InGa₂Te₃ (space group Cm), nanosheet, 1 layer; HLE16; EA: 4.6 eV
K₂Pb₂Ge₂O₇ (101̄0) (space group P3̄), 10.0 Å film; GGA-PBEsol; EA: 2.2 eV
zirconia (ZrO₂) (space group C2/m), (010) surface, 7.4 Å film; r2SCAN+D3(BJ)-ATM; EA: 2.4 eV; vs experiment: ZrO2 (phase not stated): electron affinity 2.5 eV
Sc₄GaN₅ (010) (space group Immm), 6.7 Å film; r²SCAN; EA: 2.9 eV
CsCdAs, thin (100)-oriented layer, about 9 Å thick (on the ordered crystal's own axes); r²SCAN; EA: 2.2 eV
Pb₂SnSTe₂ (112̄0) (space group P3̄m1), 4.4 Å film; vdW-DF2; EA: 3.5 eV
CsTiO₆I (112̄0) (space group P312), 5.2 Å film; GGA-PBEsol; EA: 4.7 eV
Cd₄HgS₄Se (010) (space group Imm2), 8.3 Å film; r²SCAN; EA: 4.4 eV